w-AlN, point defect Na(Al), charge +2, spin 1, about C3v symmetry, nucleus: N with 3 Al at 1.91 Å and 1 Na at 2.28 Å, 3.58 Å from the atom with the most spin / r2SCAN on HSE06 geometries (remark: the ground state is unsure; may be spin-contaminated) / e²Qq/h (¹⁴N) 5.32 MHz / net unpaired spin inside the atomic Voronoi polyhedron -0.677 electrons
Ni substituting for Ru at the Σ5 (210)[001] symmetric tilt grain boundary in CsCl-type RuAl, 2.51 solute atoms per nm² / r2SCAN + Landauer transport (remark: this method missed its lab check on pure metals' clean boundaries; the solute hardly binds there; the solute's site lies off the boundary plane; may not be converged) / solute-induced increase in specific grain boundary resistance 0.37 fΩ m² / specific resistance 2.18 fΩ m² / average probability of electron reflection 74.4 % / Landauer G/A 0.3418 ×10¹⁵ S/m²
F solute at the (10-13)[1-210] symmetrical tilt grain boundary in hcp Ru, substituting for Ru 0.7 Å from the boundary plane, one solute atom per 0.67 nm² / r2SCAN (remark: this method missed its lab check) / impurity segregation energy with respect to the substitutional position in bulk Ru (negative = attractive) -1.56 eV
saddle point for the gas-phase WCl6 + CH3CH2OH → W(CH3CH2O)Cl5 + HCl protonolysis reaction, singlet path / ωB97X-V / absolute value of the imaginary frequency 751 cm-1 / Hirshfeld group charge Q of the atoms originating from the first reactant -0.11 e
hydroxylated bixbyite In2O3(111) surface with 3.4 bridging OH groups per nm², O atom (bonded to C, and to In of the surface) of intact adsorbed HCOOH, coverage 0.56 per nm² / r2SCAN on r2SCAN+rVV10 geometries (remark: at best metastable, as a reacted form is lower) / ground-state QTAIM charge of O -1.25 e / Bader charge on O in the core-hole state, including the charge of the hole -0.73 e / adsorbate's uptake of Bader electrons in response to core ionisation (overstates the charge transfer) 0.38
lone Os ad-atom directly on TaC(100), with no layer in between / transition-state theory on RPBE with r2SCAN+rVV10's prefactor (remark: the same calculation in r2SCAN+rVV10 missed its lab check on barriers) / jump rate per path along the easiest diffusion direction at 25 °C 70000 s⁻¹ / jump rate per path along the easiest diffusion direction at 100 °C 1.7e+06 s⁻¹ / jump rate per path along the easiest diffusion direction at 250 °C 6.6e+07 s⁻¹ / jump rate per path along the easiest diffusion direction at 400 °C 5e+08 s⁻¹
As on Si's site near the interface of Si4O5N2 on Si(001), 1.6 Å into the amorphous Si4O5N2 from interface 2, at a site bonded to 1 N + 3 O / TASK (remark: one site in one model; includes a wider rearrangement of the stack; not converged with the cell's size; the same calculation in HSE06 missed its lab check) / (+1/0) charge transition level above the Si VBM 0.37 eV
bare MgO(100), ordered monolayer of the carboxylic acid C9H18O2 (R-COOH → RCOO* + H*, R = octyl, H* on a surface anion), 4.55 molecules per nm², 2 per cell / rev-vdW-DF2 / no. of gauche bonds in tails 0 per cell / mean number of surface anchoring bonds 2 per molecule / average adsorbate–substrate bond length d(O–Mg) 2.04 Å
amorphous HfF4, ligand transfer F* + TiCl4 → Cl* + TiFCl3, which hands Cl to a top Hf atom (originally bonded to 6 F), 1.39 nm² cell / RPBE//r2SCAN+rVV10 (remark: not checked against measurements; one site of one small amorphous model) / relative energy of the most stable bound configuration found, referenced to the separated reactants 0.76 eV / reaction energy from the strongest-bound state located to the separated products -0.68 eV
F-transfer step from adsorbed CF3 to the Ir(100) surface, CF3* → CF2* + F* / optB88-vdW//rev-vdW-DF2 (remark: the same calculation in rev-vdW-DF2 missed its lab check) / energy barrier for the surface reaction from the adsorbed initial state 0.27 eV
am-InGaZnO4 with a surface OH concentration of 6.9 per nm², C atom (bonded to 3 H and C; one of 4 alike) of intact adsorbed SiH2(NEt2)2, coverage 0.43 per nm² / HSE06 ΔSCF on r2SCAN+rVV10 geometries (remark: its lab check passed, but had no case like this; one small patch, and a learned potential made the glass; the surface is metastable, as it has a lower form; at best metastable, as a reacted form is lower; a bond of the surface opens) / C 1s binding energy (referenced to the vacuum level of the adsorbate-free surface, calibrated to one measured line) 289.48 eV
α-Al2O3, (Cu(i) + Ca(Al)) complex, charge +2, spin 1, about C1 symmetry, nucleus: O with 1 Cu at 1.92 Å and 4 Al at 1.95 to 2.11 Å, 1.92 Å from the atom with the most spin / DD-PBE0 on HSE06 geometries / isotropic part of the ¹⁷O hyperfine tensor -20.2 MHz / ¹⁷O anisotropic hfi parameter (A∥ − a)/2 -15.0 MHz / ¹⁷O quadrupolar coupling constant CQ -3.62 MHz / net unpaired spin inside the atomic Voronoi polyhedron 0.157 electrons
H2O2* dissociation to 2 OH* on the Rh(111) surface covered with 3.0 PF3 per nm², 1.01 nm² cell / harmonic transition-state theory on rev-vdW-DF2 (remark: this method missed its lab check on clean surfaces' barriers; any barrier to entering the layer is left out) / log10(sr) at 300 °C, with sr the reactive sticking coefficient without blocking by the layer 0.0
gaseous Ru(C20H28) (C20H28 has SMILES CC(C)(C)C([c-]1cccc1)C([c-]1cccc1)C(C)(C)C), from the crystal with space group P21212, 2 formula units per primitive cell, an ordered model of a disordered crystal / rev-vdW-DF2 / dipole moment 1.36 D / lowest harmonic wavenumber 43 cm-1 / mean Ru-C bond length 2.169 Å
Ni at the fcc Cu Σ19(331)[1-10] symmetric tilt grain boundary, substituting for Cu 2.3 Å from the boundary plane, one solute atom per 1.11 nm² / r2SCAN (remark: this method missed its lab check) / impurity segregation energy with respect to the substitutional position in bulk Cu (negative = attractive) 0.09 eV
cubic Y2O3 (space group Ia-3), Hf on Y's site next to N on O's site, charge -1, spin 1/2, on the Y site with 6 O at a mean 2.28 Å, about C1 symmetry, nucleus: Y with 6 O at 2.25 to 2.38 Å, 3.8 Å from the atom with the most spin / DD-PBE0 on HSE06 geometries (remark: hardly checked against measurements for such a metal; the orbital term is left out, and may be large; the isotropic part lacks core polarization) / isotropic part of the ⁸⁹Y hyperfine tensor -22.3 MHz / A_dip(⁸⁹Y) (A∥ = A_iso + 2A_dip) -2.66 MHz
bare Ge(100), with buckled dimers (p(2×2)), N atom (bonded to 2 C and Hf, and to Ge of the surface; one of 2 alike) of intact adsorbed HfCp(NMe2)3, coverage 0.78 per nm² / r2SCAN ΔSCF on r2SCAN+rVV10 geometries (remark: not checked against measurements; partly dissociated, with a bond stretched by over 18%) / core-level N 1s binding-energy shift relative to N bonded to 2 C and Hf in gaseous HfCp(NMe2)3, a mean over 3 such atoms 0.95 eV / initial state contribution to the N 1s XPS shift relative to N bonded to 2 C and Hf in HfCp(NMe2)3 vapour, mean of 3 such atoms 2.91 eV / ΔEFS, final-state part of the N 1s CLS referenced to N bound to 2 C and Hf in gaseous CpHf(NMe2)3, mean of 3 such atoms -1.96 eV
Si (Fd-3m) with Se on 0.781% of the Si sites (3.9×10²⁰ cm⁻³), periodic array of neutral dopants, at the undoped r2SCAN lattice, no spin-orbit coupling / TASK on r2SCAN geometries (remark: not checked against measurements; its carriers are neither clearly free nor bound) / ΔEV on doping (host-core aligned) -0.047 eV / spectral weight retained by the valence band edge 98 % / Se character of the VBM 0.8 %
gaseous Sn(iPr)(NMe2), name: (dimethylamido)(isopropyl)tin / CCSD(T)//ωB97X-D3(BJ) (remark: not checked against measurements) / ionization energy without geometry relaxation 7.65 eV / IP_ad 7.31 eV / VEA 0.30 eV / EA (adiabatic) 0.57 eV / vertical detachment energy (VDE) of the anion 0.83 eV
missing O atom with Se added, near the boundary of amorphous SiO2 on amorphous InGaZnO4, 0.8 Å into the amorphous InGaZnO4 from interface 1 / HSE06 (remark: one site in one model; a metastable level; the glass itself may hold the carrier; this method missed its lab check) / ε(+2/+1) − E_VBM, a-InGaZnO4 2.19 eV / ε(+1/0) − E_VBM, a-InGaZnO4 1.71 eV
reaction Ni(iPr-amd)2* → Ni(iPr-amd)* + iPr-amd* on Al-terminated NiAl(100), iPr-amd: N,N'-diisopropylacetamidinate / RPBE//rev-vdW-DF2 (remark: this method puts whole depositions too far uphill; an adsorbed state has a lower form, perhaps behind a barrier) / ΔE of reaction with adsorbates at infinite separation -4.67 eV
InAlP2 (P-4m2) with 3.12% S substitution for P (6.8×10²⁰ cm⁻³), ordered alloy, periodic array of neutral dopants, at the undoped r2SCAN lattice, no spin-orbit coupling / TASK on r2SCAN geometries (remark: the same calculation in HSE06 missed its lab check; the band is ill-defined at some k-points; the sampled k-points may miss some valleys) / Fermi energy EF above the valence-band maximum (VBM) 2.715 eV / optical effective mass of the conduction electrons 0.456 m₀ / unscreened plasma frequency 1.44 eV
MgZn3Se4 (space group P-43m, no. 215), point defect Er(Zn), an ordered alloy, in the growth that favours it most, with chemical potentials relative to the elements of -2.82 eV for Er and 0 eV for Zn / r2SCAN with HSE06 band edges + a hydrogenic model with r2SCAN's band mass (remark: the guest's 4f shell is frozen; not checked against measurements) / formation energy at the VBM for charge state 0 2.08 eV
amorphous In-Ga-Zn oxide (In:Ga:Zn = 2:3:1), Ga atom (bonded to 4 O at 1.82 to 1.86 Å), defect-free, quenched sample 3 / HSE06 on r2SCAN geometries (remark: such values missed their lab check; a learned potential made the glass) / ⁷¹Ga C_Q 10.5 MHz